formula; symmetry; system; measured; theory; result
alpha-cristobalite GeO2; -; -; GeO2 (rutile structure, P42/mnm): bulk modulus = 257.6 GPa (298 K, adiabatic); r2SCAN; "highest mode slope -7.1 cm-1/GPa; highest mode Gruneisen parameter -0.15; least Gruneisen parameter of modes from 50 cm-1 -0.17; bulk modulus 20 GPa"
MgRuO4; P21/c; at 600 K; -; r2SCAN; "frequency below which heat is carried in 100 nm grains (50%) 105 cm-1; frequency below which heat is carried in 100 nm grains (90%) 275 cm-1"